DFT results

With PBEsol+DMFT at 600 K, we obtain for CrTiMoO6 (space group P21/c) a relative spectral weight of the magnetic ions at the poorer edge of that gap of 67 %.
Calculations on orthorhombic Cs2MoOCl5 (space group Cmcm) (double counting: following, bands: pbesol, kelvin: 600) with PBEsol+DMFT at 600 K yield a relative spectral weight of the magnetic ions at the poorer edge of that gap of 68 %.